Simulation summary

RPBE//rev-vdW-DF2 predicts that the reaction Ru(cod)(CO)3* → Ru(CO)3* + cod* on Ru(0001) precovered with 7.5 NH per nm² (1.59 nm² cell, cod: 1,5-cyclooctadiene) (remark: the layer has a lower arrangement that the search missed; only an estimate, as no saddle converged) has a saddle-point energy with respect to the gaseous reactant of 1.24 eV and a coverage-induced shift of the transition-state energy from its clean-surface value, both relative to the gas phase of 0.36 eV.
rev-vdW-DF2 gives the loss of one H atom from adsorbed CH$_3$OH to the Mo(110) surface, leaving CH$_2$OH* and H*, at an oxygen precoverage of 8.0 atoms per nm² (1.12 nm² of surface per periodic cell) (remark: this method missed its lab check on clean surfaces' barriers; any barrier to entering the layer is left out) a saddle-point energy with respect to the gaseous reactant of 0.22 eV.
rev-vdW-DF2 predicts that the reaction HCHO* → HCO* + H* on Rh(111) precovered with 3.0 CH2CHCH2 per nm² (1.01 nm² cell) (remark: this method missed its lab check on clean surfaces' barriers; any barrier to entering the layer is left out) has a saddle-point energy with respect to the gaseous reactant of -1.03 eV.